Computed values

- aqueous cleavage of the Si-O bond of Si(OSiH3)2(SiH3)-OSiH3 (a cluster model of silicon's native oxide) by H3PO4, 3 extra explicit H2O, [etchant] = 1 M, associative pathway: r²SCAN-D4/SMD//B3LYP-D4 (remark: this method missed its lab check; the change with temperature is unreliable) log10(k_Eyring/s⁻¹) per bond at 80 °C with 1 mol/L etchant 0.1, log10(k_Eyring/s⁻¹) per bond at 160 °C with 1 mol/L etchant 0.2
- reconstructed clean β-Si3N4(0001) surface after adsorption of 2.7 Cl/nm², A = 1.50 nm² per surface cell: HSE06//r²SCAN+rVV10 (remark: a rebuilt layer, which a real surface needn't reach) surface-modification-induced change in vacuum level relative to the electrostatic potential at the slab center 0.26 eV
- interstitial H in non-crystalline In-W oxide of metal ratio In:W = 14:1, EF at CBM, ½H2 as reference state, 156-atom structure no. 3: HISS (remark: a learned potential made the glass; not checked against measurements) E_form (q = +1, most stable site) -1.28 eV, energy of formation at the most favourable site (charge -1, only the hydride included at -1) 0.48 eV, minimum E_form over sites (q = -1, hydroxyl next to 2 trapped electrons) 0.25 eV
- ZrN (zirconium nitride) in Fm-3m, Ir_N, chemical potentials bounded by the elemental phases or spontaneous vacancy formation, competing compounds not considered: RPBE on r²SCAN geometries (remark: not checked against measurements) heat of solution of bulk iridium at the Zr-rich limit 2.86 eV, heat of solution of bulk iridium at the N-rich limit 4.83 eV
- α-cristobalite SiO2(101) with 4.9 single silanols per nm², band of the rock of CH3 bonded to Ga (the lower in wavenumber of 2 such; 2 modes per cell) at the reacting site after the step Hf-O-H* + GaMe3 → Hf-O-GaMe2* + CH4 (earlier: HfCl4 binds at O-H and loses Cl as HCl, then H2O replaces the grafted group's Cl with OH, releasing HCl (three times)), 1.6 nm² cell: DFT (PBEsol) (remark: not checked against measurements; the product may have lower forms; rough, from few k-points) per-cell infrared absorption intensity summed over x and y in the surface plane 200 km/mol
- amorphous gallium-zinc oxide (2:1 Ga:Zn), Zn atom (neighbours O at 1.90, 2.00, 2.02 and 2.09 Å; nearest metal Zn at 2.80 Å; 4.15 Å from the defect) at an O vacancy holding two H (charge +1; as H2; the missing O was bonded to 2 Ga and 2 Zn; nearest metals Ga at 2.2 Å, Ga at 2.3 Å, Zn at 2.3 Å, Zn at 2.4 Å and Zn at 3.4 Å): LAK on r²SCAN geometries (remark: not checked against measurements; a learned potential made the glass; the isotropic part lacks core polarization; this form is never the stable one in HSE06) isotropic ⁶⁷Zn hyperfine coupling constant 9.7 MHz, ⁶⁷Zn HFC tensor principal value of least magnitude 9.3 MHz, zinc-67 principal hyperfine parameter A of intermediate magnitude 9.4 MHz, principal ⁶⁷Zn HFCC (largest in magnitude) 10.3 MHz
- O interstitial near the m-HfO2(001)/a-SiO2 interface, 0.1 Å into the monoclinic HfO2 from interface 1, bonded to 1 O at charge +2, bonded to 2 Si at charge -2, Fermi level at the VBM of monoclinic HfO2, against O2 molecules: hybrid DFT (HSE06) (remark: one site in one model; includes a wider rearrangement of the stack; the defect moves or rebonds away from this site; not converged with the cell's size; its depth differs with its charge; not checked against measurements) E^f (q = +2) -2.89 eV
- ZB gallium arsenide, (O_As + H_i) complex, charge state +2, Cs symmetry: DFT (r2SCAN) d(O–H) at the defect (64-atom host supercell, 1 k-point) 0.972 Å, net μ_spin 0 Bohr magnetons
- CoSi (cobalt monosilicide) in P213, V_Co–H complex: PBEsol on rescaled r²SCAN geometries (remark: not checked against measurements) log10 of the vacancy-to-host-atom ratio at which half of the hydrogen is trapped at 100 °C -4.4, log10 of the vacancy-to-host-atom ratio at which half of the hydrogen is trapped at 400 °C -2.8, log10 of the vacancy-to-host-atom ratio at which half of the hydrogen is trapped at 800 °C -2.1
- NH2/H-terminated GaN(10-10) (one NH2 on each surface Ga, one H on each surface N), band of the symmetric C-H stretch of CH3 bonded to Si (3 modes per cell) at the reacting site after the step N-H* + SiMe3(NMe2) → N-SiMe3* + HNMe2, A_cell = 1.0 nm²: rev-vdW-DF2 (remark: the product may have lower forms) intensity-weighted ⟨ν̃_harm⟩ 2926 cm-1
- bare Si(111), with adatoms and rest atoms (2×2), C atom (bonded to 3 H and N; one of 2 alike) of intact adsorbed SiMe3(NMe2), coverage 0.65 per nm²: r²SCAN+rVV10 (remark: the real surface's full reconstruction is left out) r(C-H) 1.09 Å, r(C-N) 1.49 Å, vertical position with respect to the top non-H surface atom prior to adsorption 2.3 Å
- Ta2AlC in P63/mmc, Na migration by the vacancy mechanism, on Al's site, paired with a vacancy of Al: DFT (r2SCAN) magnetic moment of Na in the lowest-energy state 0 Bohr magnetons, defect-induced volume change upon relaxation, lowest-energy state 5.5 Å3, nearest sodium-tantalum separation in the lowest-energy state 2.90 Å, nearest sodium-aluminum separation in the lowest-energy state 3.05 Å